{"formula": "amorphous multicomponent oxide with In, Ga and Zn cations in a mole ratio of 1:3:6", "case": "H atom (neighbours Ga at 1.57 Å (which has 3 O); nearest O at 2.65 and 2.81 Å; H at 1.70 Å) at an O vacancy holding two H (charge +2; as one H on metal and a hydroxyl; the missing O was bonded to 1 In, 1 Ga and 1 Zn; nearest metals Ga at 2.1 Å, Zn at 2.5 Å, In at 2.7 Å, Zn at 3.3 Å and Ga at 3.5 Å)", "xc": "HSE06 on r2SCAN geometries", "remark": "such values missed their lab check, which had only other elements; a learned potential made the glass", "quadrupolar coupling C_Q(²H) [MHz]": 0.070, "EFG asymmetry parameter η": 0.19}
{"formula": "Ge-O bond breaking by F⁻(aq) in GeO2 modeled as a GeF3-OGe(OH)3 cluster", "case": "3 additional explicit H₂O, etchant at 1 mol L⁻¹, associative reaction path", "xc": "r2SCAN-D4/SMD//B3LYP-D4", "remark": "this method missed its lab check", "Gibbs energy of activation at 25 °C taken as the largest increase from the reactants or any preceding minimum [kJ/mol]": 36.8, "common logarithm of the transition-state theory (TST) rate per bond per second in 1 molar etchant at 25 °C": 6.3}
{"formula": "Nb", "sg": "Im-3m", "case": "free-standing 1.83 nm thick (100) film, 11 atomic layers, 300 K, current along [011]", "xc": "PBEsol + non-self-consistent spin-orbit coupling on rescaled r2SCAN geometries", "remark": "not checked against measurements", "ballistic conductance per unit width at E − E_F = -0.2 eV [G₀/nm]": 34.0, "ballistic conductance per unit width at E − E_F = -0.1 eV [G₀/nm]": 31.6, "ballistic conductance per unit width at E − E_F = +0.1 eV [G₀/nm]": 22.5, "ballistic conductance per unit width at E − E_F = +0.2 eV [G₀/nm]": 20.7}
{"formula": "gaseous CHFI2", "case": "name: fluorodiiodomethane", "xc": "CCSD(T)//ωB97X-D3(BJ)", "IP_vert [eV]": 9.47}
{"formula": "amorphous In-Ga-Zn oxide (In:Ga:Zn = 1:1:2)", "case": "O atom (neighbours Ga at 1.84 Å (which has 4 O), Zn at 1.91 Å (4 O), In at 2.12 Å (5 O)), defect-free, quenched sample 3", "xc": "HSE06 ΔSCF on r2SCAN geometries", "remark": "not checked against measurements; a learned potential made the glass", "O 1s core-level shift (CLS) from the mean O binding energy in the pristine film [eV]": -0.67}
{"formula": "gas-phase oxidative addition Ru(chd)(CO)2 + NH3 → RuH(NH2)(chd)(CO)2", "case": "chd: 1,3-cyclohexadiene", "xc": "transition-state theory with Eckart tunneling on PBE0-D3(BJ)//ωB97X-D3(BJ)", "remark": "the same calculation in ωB97M-V missed its lab check on rates; part of the path wasn't followed, so the barrier may be higher; may be far slower at low pressure", "log10(k_∞/cm³ molecule⁻¹ s⁻¹) at 100 °C": -27.6, "log10(k_∞/cm³ molecule⁻¹ s⁻¹) at 200 °C": -24.7, "log10(k_∞/cm³ molecule⁻¹ s⁻¹) at 300 °C": -22.7, "log10(k_∞/cm³ molecule⁻¹ s⁻¹) at 400 °C": -21.3}
{"formula": "gas-phase reaction SiCpCl3 → SiCl3 + Cp", "xc": "CCSD(T)//PBE0-D3(BJ)", "remark": "not checked against measurements", "enthalpy of bond dissociation at 298 K [kJ/mol]": 321.0}
{"formula": "antipolar orthorhombic (Pbca) ZrO2 with Ce on 12.5% of the cation sites", "case": "stress-free, one quasi-random Zr28Ce4O64 cell", "xc": "HSE06 on r2SCAN+rVV10 geometries", "remark": "not checked against measurements", "top of the occupied states relative to that of the polar Pca2_1 phase, anion-aligned [eV]": -0.11, "conduction-band-minimum shift from the polar Pca21 phase's value, anion-aligned [eV]": 0.00}
{"formula": "H interstitial in amorphous Ga-Zn-O (Ga:Zn = 1:5)", "case": "defect charge -1, H bridging two Zn at 1.62 and 1.76 Å, H to nearest O 2.61 Å", "xc": "r²SCAN", "remark": "a learned potential made the glass; this method's wavenumbers just missed their lab check", "highest harmonic vibrational frequency of H [cm⁻¹]": 1732, "q_Bader(H) [e]": -0.42}
{"formula": "amorphous InGaZnO4 of low density (4.75 g/cm³)", "case": "In atom (bonded to 5 O at 2.08 to 2.25 Å), defect-free, quenched sample 4", "xc": "r2SCAN with semicore states", "remark": "such values missed their lab check, which had only other elements; a learned potential made the glass", "C_Q(¹¹⁵In) [MHz]": -194}
{"formula": "clean Ru(0001) surface", "case": "tetrakis(ethylmethylamido)hafnium adsorbed on a full inhibitor layer of bis(dimethylamino)dimethylsilane (bound by SiMe2(NMe2)2 → SiC6H17N2* + ½ H2; 1.9 per nm²), less one molecule per cell,, cell footprint 1.57 nm²", "xc": "transition-state theory on optB88-vdW//r2SCAN+rVV10", "remark": "not checked against measurements; with estimated vibrations", "activation energy for molecular desorption from the Arrhenius equation at 250 °C [eV]": 1.46, "log10[k_des,mol (s⁻¹)] at 150 °C": 3.0, "log10[k_des,mol (s⁻¹)] at 250 °C": 6.3, "log10[k_des,mol (s⁻¹)] at 350 °C": 8.6}
{"formula": "first transition state in the aqueous cleavage of the Si-H bond of Si(OSiH3)(SiH3)(OH)-H (a cluster model of silicon with oxygen) by F⁻", "case": "3 further explicit waters, etchant at 1 mol/L, associative path; at this point: Si-F forms", "xc": "ωB97M-V/SMD//B3LYP-D4", "Si-H Wiberg bond order (bond to the leaving group)": 0.86, "IAO net charge q(Si) of the central atom [e]": 1.24, "net atomic charge of the leaving H from IAO population analysis [e]": -0.21, "WBI of the forming Si–F bond": 0.18}